Calculated properties

C8H10P2 [P21/c, No. 14] by rVV10 => wavenumber of the lowest-lying optical phonon at the Brillouin zone centre (negative if imaginary) 13.45 cm-1
Na3Mg4Y [P4/mmm, No. 123] by GGA-PBEsol => wavenumber of the lowest-lying optical phonon at the Brillouin zone centre (negative if imaginary) 40.84 cm-1
Sr2Mn4SnSi3 [Amm2] by PET-OMat-S (machine-learned potential) => wavenumber of the lowest-lying optical phonon at the Brillouin zone centre (negative if imaginary) 83.29 cm-1
FeCu3Ni3 [R3m] by PET-OMat-S (machine-learned potential) => wavenumber of the lowest-lying optical phonon at the Brillouin zone centre (negative if imaginary) 54.10 cm-1
δ-TiH2 [Fm-3m, No. 225], +2% uniaxial strain parallel to [110] by PET-MAD-S 1.6 (machine-learned potential) => wavenumber of the lowest-lying optical phonon at the Brillouin zone centre (negative if imaginary) 1125 cm-1
C9H6FeO8 [P-1, No. 2] by rVV10 => wavenumber of the lowest-lying optical phonon at the Brillouin zone centre (negative if imaginary) 35.65 cm-1
Ag2In4BiSbSe4 [C222] by PET-MAD-S 1.6+D3(BJ) (machine-learned potential) => wavenumber of the lowest-lying optical phonon at the Brillouin zone centre (negative if imaginary) 20.85 cm-1
Cd2SnSe3 [P-3m1, No. 164] by MACE-MPA-0 (machine-learned potential) => wavenumber of the lowest-lying optical phonon at the Brillouin zone centre (negative if imaginary) 33.36 cm-1
LiZrRhGe [F-43m] by vdW-DF-C09 => wavenumber of the lowest-lying optical phonon at the Brillouin zone centre (negative if imaginary) 182.9 cm-1
S2As2O9 [P21/c, No. 14], under 1 GPa by MACE-MPA-0+D3(BJ) (machine-learned potential) => wavenumber of the lowest-lying optical phonon at the Brillouin zone centre (negative if imaginary) 33.71 cm-1
Mg4MnSTe4 [I-4, No. 82] by PET-OMat-S (machine-learned potential) => wavenumber of the lowest-lying optical phonon at the Brillouin zone centre (negative if imaginary) 59.27 cm-1
ZrGeSeTe3 [Cmc21, No. 36] by PET-OMat-S+D3(BJ) (machine-learned potential) => wavenumber of the lowest-lying optical phonon at the Brillouin zone centre (negative if imaginary) 42.94 cm-1